r2SCAN+rVV10 gives a single W adatom on Al(111) with Ag in a quarter of its top layer (remark: a lower site may have been missed; functionals disagree on its spin; the added element's arrangement is assumed) a distance to the nearest Al atom (at the easiest hop's saddle) of 2.42 Å, a height above the clean surface's outermost atom (at the easiest hop's saddle) of 1.63 Å and a magnitude of its Hirshfeld spin moment (at the easiest hop's saddle) of 2.48 μB.